Simulation summary

La6RhPd3 [P21/c] was studied in r²SCAN, where its electron occupation of the 4d subshell per palladium atom equals 9.2 and its normalized first moment of the occupied Pd 4d projected density of states about E_F equals -3.57 eV. HfTa2Co9 [R-3m] was studied in r²SCAN, where its electron occupation of the 5d subshell per hafnium atom equals 3.1, its normalized first moment of the occupied Hf 5d projected density of states about E_F equals -2.90 eV, its electron occupation of the 5d subshell per tantalum atom equals 4.1, its normalized first moment of the occupied Ta 5d projected density of states about E_F equals -2.62 eV, its electron occupation of the 3d subshell per cobalt atom equals 7.8 and its normalized first moment of the occupied Co 3d projected density of states about E_F equals -2.82 eV. V5WRh2 [Amm2] was studied in r²SCAN, where its electron occupation of the 3d subshell per vanadium atom equals 3.9, its normalized first moment of the occupied V 3d projected density of states about E_F equals -2.03 eV, its electron occupation of the 5d subshell per tungsten atom equals 5.2, its normalized first moment of the occupied W 5d projected density of states about E_F equals -2.61 eV, its electron occupation of the 4d subshell per rhodium atom equals 8.2 and its normalized first moment of the occupied Rh 4d projected density of states about E_F equals -3.80 eV. Within r²SCAN, DyHoO2Te [P2_1/m] is found to have an electron occupation of the 5s subshell per tellurium atom of 1.7, an occupied Te 5s band centre relative to the VBM of -10.50 eV, an electron occupation of the 5p subshell per tellurium atom of 4.7 and an occupied Te 5p band centre relative to the VBM of -1.92 eV. Within r²SCAN, Ca3P4O13 [C2/c] is found to have an electron occupation of the 3p subshell per phosphorus atom of 1.1, an occupied P 3p band centre relative to the VBM of -5.57 eV, an electron occupation of the 2p subshell per oxygen atom of 5.1 and an occupied O 2p band centre relative to the VBM of -2.86 eV. La4ZnAl2 [R-3m] was studied in r²SCAN, where its electron occupation of the 5d subshell per lanthanum atom equals 2.3, its normalized first moment of the occupied La 5d projected density of states about E_F equals -1.39 eV, its electron occupation of the 4f subshell per lanthanum atom equals 0.1, its normalized first moment of the occupied La 4f projected density of states about E_F equals -0.86 eV, its electron occupation of the 3d subshell per zinc atom equals 10 and its normalized first moment of the occupied Zn 3d projected density of states about E_F equals -7.19 eV. Ca2Ni4ZnSn3 [P-4m2] was studied in r²SCAN, where its electron occupation of the 5p subshell per tin atom equals 3.4 and its normalized first moment of the occupied Sn 5p projected density of states about E_F equals -2.90 eV. ScNi3Cu2 [P6/mmm] was studied in r²SCAN, where its electron occupation of the 3d subshell per scandium atom equals 1.8, its normalized first moment of the occupied Sc 3d projected density of states about E_F equals -2.62 eV, its electron occupation of the 3d subshell per nickel atom equals 8.9, its normalized first moment of the occupied Ni 3d projected density of states about E_F equals -1.80 eV, its electron occupation of the 3d subshell per copper atom equals 9.7 and its normalized first moment of the occupied Cu 3d projected density of states about E_F equals -3.51 eV. Within r2SCAN+rVV10, Ba4NTe [C2/c] is found to have an electron occupation of the 5p subshell per barium atom of 6.0, a normalized first moment of the occupied Ba 5p projected density of states about E_F of -14.37 eV, an electron occupation of the 2p subshell per nitrogen atom of 4.7, a normalized first moment of the occupied N 2p projected density of states about E_F of -2.21 eV, an electron occupation of the 5s subshell per tellurium atom of 1.9 and a normalized first moment of the occupied Te 5s projected density of states about E_F of -11.64 eV. Within r²SCAN, Sc3Sn4 [Cmcm] is found to have an electron occupation of the 3d subshell per scandium atom of 1.9, a normalized first moment of the occupied Sc 3d projected density of states about E_F of -1.54 eV, an electron occupation of the 5s subshell per tin atom of 1.4, a normalized first moment of the occupied Sn 5s projected density of states about E_F of -7.41 eV, an electron occupation of the 5p subshell per tin atom of 3.0 and a normalized first moment of the occupied Sn 5p projected density of states about E_F of -2.69 eV. Zn4In2Ga5 [C2/m] was studied in r²SCAN, where its electron occupation of the 4s subshell per gallium atom equals 1.4, its normalized first moment of the occupied Ga 4s projected density of states about E_F equals -5.95 eV, its electron occupation of the 4p subshell per gallium atom equals 2.4 and its normalized first moment of the occupied Ga 4p projected density of states about E_F equals -3.49 eV. Within r²SCAN, Ba2YbTaO6 [Fm-3m] is found to have an electron occupation of the 5d subshell per tantalum atom of 2.4, an occupied Ta 5d band centre relative to the VBM of -3.82 eV, an electron occupation of the 2p subshell per oxygen atom of 5.1 and an occupied O 2p band centre relative to the VBM of -2.36 eV. CsCoAcF6 [Imma] was studied in r2SCAN+U, where its electron occupation of the 5p subshell per cesium atom equals 5.9, its occupied Cs 5p band centre relative to the VBM equals -6.59 eV, its electron occupation of the 3d subshell per cobalt atom equals 7.1, its occupied Co 3d band centre relative to the VBM equals -2.05 eV, its electron occupation of the 6d subshell per actinium atom equals 0.8 and its occupied Ac 6d band centre relative to the VBM equals -4.31 eV. Within r²SCAN, Ca2IrCu3Sn4 [P-4m2] is found to have an electron occupation of the 5p subshell per tin atom of 3.2 and a normalized first moment of the occupied Sn 5p projected density of states about E_F of -3.13 eV. Within r²SCAN, Mn2Rh9Pd [P4/mmm] is found to have an electron occupation of the 3d subshell per manganese atom of 5.5, a normalized first moment of the occupied Mn 3d projected density of states about E_F of -2.89 eV, an electron occupation of the 4d subshell per rhodium atom of 8.2, a normalized first moment of the occupied Rh 4d projected density of states about E_F of -2.84 eV, an electron occupation of the 4d subshell per palladium atom of 9.1 and a normalized first moment of the occupied Pd 4d projected density of states about E_F of -3.62 eV. Within r2SCAN+rVV10, Rb4HCl2F [P2/m] is found to have an electron occupation of the 2p subshell per fluorine atom of 5.8 and an occupied F 2p band centre relative to the VBM of -2.82 eV. ScTi2 [P-62m] was studied in r²SCAN, where its electron occupation of the 3d subshell per scandium atom equals 2.0, its normalized first moment of the occupied Sc 3d projected density of states about E_F equals -1.17 eV, its electron occupation of the 3d subshell per titanium atom equals 2.9 and its normalized first moment of the occupied Ti 3d projected density of states about E_F equals -1.03 eV. C32H32N2O4S4 [P-1] was studied in r2SCAN+rVV10, where its electron occupation of the 2p subshell per nitrogen atom equals 3.1, its occupied N 2p band centre relative to the VBM equals -5.39 eV, its electron occupation of the 3p subshell per sulfur atom equals 3.7 and its occupied S 3p band centre relative to the VBM equals -4.29 eV. LuNi2B2C [I4/mmm] was studied in r²SCAN, where its electron occupation of the 2p subshell per boron atom equals 2.6, its normalized first moment of the occupied B 2p projected density of states about E_F equals -5.11 eV, its electron occupation of the 2p subshell per carbon atom equals 3.4 and its normalized first moment of the occupied C 2p projected density of states about E_F equals -5.30 eV. In5Sn [C2/m] was studied in r²SCAN, where its electron occupation of the 5p subshell per tin atom equals 2.4 and its normalized first moment of the occupied Sn 5p projected density of states about E_F equals -2.85 eV. Within r2SCAN+rVV10, C16H10F10KNO [P-1] is found to have an electron occupation of the 3p subshell per potassium atom of 6.0, an occupied K 3p band centre relative to the VBM of -13.30 eV, an electron occupation of the 2p subshell per carbon atom of 2.4, an occupied C 2p band centre relative to the VBM of -6.23 eV, an electron occupation of the 2p subshell per oxygen atom of 4.5 and an occupied O 2p band centre relative to the VBM of -4.59 eV. Y2Hf5Ir3 [Cmc21] was studied in r²SCAN, where its electron occupation of the 4d subshell per yttrium atom equals 2.1, its normalized first moment of the occupied Y 4d projected density of states about E_F equals -2.03 eV, its electron occupation of the 5d subshell per hafnium atom equals 3.0, its normalized first moment of the occupied Hf 5d projected density of states about E_F equals -2.24 eV, its electron occupation of the 5d subshell per iridium atom equals 7.9 and its normalized first moment of the occupied Ir 5d projected density of states about E_F equals -3.30 eV. Within r²SCAN, ordered Ta0.5Nb0.5Mn [Fm-3m] is found to have an electron occupation of the 5d subshell per tantalum atom of 4.0, a normalized first moment of the occupied Ta 5d projected density of states about E_F of -2.81 eV, an electron occupation of the 4d subshell per niobium atom of 4.3, a normalized first moment of the occupied Nb 4d projected density of states about E_F of -2.90 eV, an electron occupation of the 3d subshell per manganese atom of 5.9 and a normalized first moment of the occupied Mn 3d projected density of states about E_F of -1.95 eV. Sc2RuGa8 [P4/mmm] was studied in r²SCAN, where its electron occupation of the 3d subshell per scandium atom equals 2.1, its normalized first moment of the occupied Sc 3d projected density of states about E_F equals -2.27 eV, its electron occupation of the 4d subshell per ruthenium atom equals 7.6, its normalized first moment of the occupied Ru 4d projected density of states about E_F equals -2.56 eV, its electron occupation of the 4s subshell per gallium atom equals 1.1 and its normalized first moment of the occupied Ga 4s projected density of states about E_F equals -6.61 eV. Within r²SCAN, GdCuTeS [P2_1/c] is found to have an electron occupation of the 5d subshell per gadolinium atom of 1.9, an electron occupation of the 4f subshell per gadolinium atom of 7.1, an occupied Gd 4f band centre relative to the VBM of -5.73 eV, an electron occupation of the 3d subshell per copper atom of 9.8, an occupied Cu 3d band centre relative to the VBM of -2.56 eV and an electron occupation of the 5s subshell per tellurium atom of 1.7. KSbH2Br8 [P-1] was studied in r2SCAN+rVV10, where its electron occupation of the 3p subshell per potassium atom equals 6.0, its occupied K 3p band centre relative to the VBM equals -12.15 eV, its electron occupation of the 5s subshell per antimony atom equals 1.4, its occupied Sb 5s band centre relative to the VBM equals -9.75 eV, its electron occupation of the 5p subshell per antimony atom equals 2.4 and its electron occupation of the 1s subshell per hydrogen atom equals 0.5. Within r²SCAN, BaLaMg4Pt2 [Amm2] is found to have an electron occupation of the 5p subshell per barium atom of 6.0, a normalized first moment of the occupied Ba 5p projected density of states about E_F of -13.64 eV, an electron occupation of the 5d subshell per lanthanum atom of 2.6, a normalized first moment of the occupied La 5d projected density of states about E_F of -1.86 eV, an electron occupation of the 4f subshell per lanthanum atom of 0.2 and a normalized first moment of the occupied La 4f projected density of states about E_F of -1.52 eV. Al2O3 [R3m] was studied in r²SCAN, where its electron occupation of the 3p subshell per aluminum atom equals 0.7, its occupied Al 3p band centre relative to the VBM equals -4.27 eV, its electron occupation of the 2p subshell per oxygen atom equals 5.2 and its occupied O 2p band centre relative to the VBM equals -3.21 eV. Within r²SCAN, ErCo2Si2 [I4/mmm] is found to have an electron occupation of the 5d subshell per erbium atom of 2.3, a normalized first moment of the occupied Er 5d projected density of states about E_F of -3.23 eV, an electron occupation of the 3d subshell per cobalt atom of 8.0, a normalized first moment of the occupied Co 3d projected density of states about E_F of -2.20 eV, an electron occupation of the 3p subshell per silicon atom of 3.0 and a normalized first moment of the occupied Si 3p projected density of states about E_F of -3.87 eV. Within r²SCAN, Sc5AlSn3 [P63/mcm] is found to have an electron occupation of the 5p subshell per tin atom of 3.2 and a normalized first moment of the occupied Sn 5p projected density of states about E_F of -2.46 eV. InSiAs [Imm2] was studied in r2SCAN+rVV10, where its electron occupation of the 5s subshell per indium atom equals 1.1, its occupied In 5s band centre relative to the VBM equals -6.05 eV, its electron occupation of the 5p subshell per indium atom equals 1.7, its electron occupation of the 3p subshell per silicon atom equals 2.7, its occupied Si 3p band centre relative to the VBM equals -3.63 eV and its electron occupation of the 4s subshell per arsenic atom equals 1.5. Within r2SCAN+U, RbNpSbO6 [Imma] is found to have an electron occupation of the 4p subshell per rubidium atom of 6.0, an occupied Rb 4p band centre relative to the VBM of -9.27 eV, an electron occupation of the 6d subshell per neptunium atom of 1.7, an occupied Np 6d band centre relative to the VBM of -3.36 eV, an electron occupation of the 5f subshell per neptunium atom of 3.5 and an occupied Np 5f band centre relative to the VBM of -1.59 eV.